When ordered SiSe0.5S0.5 (C2) is calculated with r2SCAN+rVV10, the density is 2.776 g/cm3, the mean NN distance is 2.197 Å, the average distance between S and its 2 nearest neighbours is 2.162 Å and the average distance between Se and its 2 nearest neighbours is 2.304 Å. We ran r2SCAN on gallium replacing germanium in orthorhombic copper germanium selenide (1-in-5 replacement) and found that its a-axis lattice constant is 3.924 Å, its lattice parameter b is 11.75 Å, its unit cell dimension c is 5.591 Å, its mean distance between the dopant and its 4 nearest neighbours is 2.441 Å and its atomic volume change ΔΩ/Ω0 is -0.392 %. When a neutral zirconium antisite on the copper site in ZrRh2Cu (Fm-3m) (supercell size: 32 atoms) is calculated with r2SCAN, the DOS near EF (about ±0.4 eV) is 0.443 states/eV per atom. We ran HSE06 on double perovskite Cs2AgAuCl6 (I4/mmm) and found that its a-axis lattice constant is 7.472 Å, its unit cell dimension c is 11.45 Å, its density is 4.070 g/cm3, its mean NN distance is 2.621 Å and its smallest interatomic separation is 2.305 Å. Experimentally, it has a = 7.39, c = 11.03 Å (K7_6). When indium replacing antimony (site 1 of 2) in Y6Bi2Sb3Te (P-1) (1-in-9 replacement) is calculated with r2SCAN, the a-axis lattice constant is 4.414 Å, the lattice parameter b is 8.842 Å, the unit cell dimension c is 9.879 Å, the mean distance between the dopant and its 6 nearest neighbours is 3.051 Å and the atomic volume change ΔΩ/Ω0 is 0.285 %. We ran rev-vdW-DF2 on rhenium replacing vanadium in D022 vanadium trialuminide (I4/mmm) (1-in-9 replacement) (remark: doubtful: it includes the strain energy of another functional's geometry) and found that its energy of substitution is 0.53 eV. We ran PBEsol on LaRhPdSbAs (P4/nmm) and found that its volume per atom is 20.1 A^3/atom. When TiNbGe(101) (P4/nmm) (9.7-Å-thick slab) is calculated with HISS, the computed band-gap energy is 0.00 eV. We ran r2SCAN-L on a neutral Mg vacancy (site 1 of 2) in Mg2HgZnTe4 (Pm) (32-atom cell, from the pure elements) (remark: doubtful: it includes the strain energy of another functional's geometry) and found that its formation enthalpy is 3.70 eV. When Hg substituting for Al in K2H2AlOF5 (Cmcm) (1 in 4) is calculated with r2SCAN, the total spin magnetic moment of the cell is 1 μ_B and the highest spin moment of any atom is 0.344 μ_B. When Pb4S2SeTe(10-10) (R-3m) (5.0-Å-thick slab) is calculated with AM05, the electron affinity is 3.87 eV. When a neutral strontium interstitial in Sr2IrZn (R3m) (supercell size: 28 atoms, reference: pure elements) is calculated with r2SCAN+SOC (remark: doubtful: it includes the strain energy of another functional's geometry), the formation enthalpy is 1.83 eV. We ran BEEF-vdW on gold replacing copper (site 5 of 5) in AgCu7 (P2/m) (1-in-28 replacement) and found that its DOS near EF (about ±0.4 eV) is 0.282 states/eV per atom. We ran PET-MAD-S 1.6 (machine-learned potential) on Li2RaGeTeSe3 (Cm) and found that its polycrystalline transverse sound velocity is 1.594 km/s and its θD from the mean sound velocity is 172.9 K. We ran HSE06 on the (010) surface of RbInP (C2/m) (6.2 Å film) and found that its mean NN distance is 2.763 Å, its vertical distance between the film's topmost and bottommost nuclei is 5.282 Å and its smallest interatomic separation is 2.444 Å. We ran r2SCAN+SOC on the (11-20) surface of YCuP (P-6m2) (11.7 Å film) (remark: doubtful) and found that its DOS near EF (about ±0.2 eV) is 0.554 states/eV per atom.